{"formula": "InTi₂C MAX phase", "xc": "r2SCAN, from the Fermi surface", "mean plasma frequency [eV]": 3.60}
{"formula": "Pb₃Ca₇N₂", "sg": "#65", "xc": "r2SCAN, with independent particles", "film's extinction coefficient k at 193 nm": 1.48, "film's refractive index n at 193 nm": 0.89, "thickness for an optical density of 3 at 193 nm [nm]": 77}
{"formula": "Y₁₀Ge₃Si₃", "sg": "#189", "case": "(101̄0) surface", "xc": "r2SCAN", "surface energy [J/m2]": 1.38}
{"formula": "Pd₃Rh₃Zr₂", "sg": "#47", "case": "(010) surface", "xc": "r2SCAN", "surface energy [J/m2]": 2.14}
{"formula": "La2AlSi3", "sg": "Imm2", "xc": "r2SCAN", "shear modulus [GPa]": 50, "Young's modulus [GPa]": 124}
{"formula": "VZrO₄", "sg": "#13", "case": "temperature: 300", "xc": "HSE06", "share of the heat-carrying phonons' scattering that is by four-phonon collisions at 300 K by the Boltzmann equation in HSE06 [%]": 4.2, "free path beyond which half of the heat is carried at 300 K by the Boltzmann equation in HSE06 [nm]": 22.4}
{"formula": "SnZrSe₄", "sg": "#164", "case": "temperature: 600, bands: hse06, carriers: electrons, doping: 19", "xc": "perturbation theory (r2SCAN)", "electronic permittivity, as AMSET was given it": 9.6}
{"formula": "La4ZrN4", "sg": "R-3m", "xc": "optB86b-vdW", "formation energy [eV/atom]": -1.41}
{"formula": "BiPbO₂Br", "sg": "#107", "xc": "r2SCAN", "volume [Å³/atom]": 20.7}
{"formula": "1:2 ordered perovskite Nb₂MgBa₃O₉", "xc": "r2SCAN", "calculated least direct gap [eV]": 3.50}
{"formula": "Sc3SbTe2", "sg": "P-3m1", "xc": "PBEsol", "phonon-limited resistivity at 300 K [μΩ cm]": 39.5}
{"formula": "ZnBa₃O₄", "sg": "#167", "case": "(101̄4) surface", "xc": "r2SCAN+rVV10", "surface energy [J/m2]": 0.83}
{"formula": "Fe₅B₂", "sg": "#65", "case": "(101) surface", "xc": "r2SCAN", "surface energy [J/m2]": 2.56}
{"formula": "Ga₂CuAgTe₂Se₂", "sg": "#5", "xc": "HSE06", "calculated band gap [eV]": 1.19}
{"formula": "CaHgSi2P4", "sg": "I-4", "case": "(101) surface", "xc": "r2SCAN", "surface energy [J/m2]": 0.60}
{"formula": "GaInZn₃O₆", "sg": "#160", "xc": "r2SCAN", "net magnetic moment [μB/atom]": 0.00}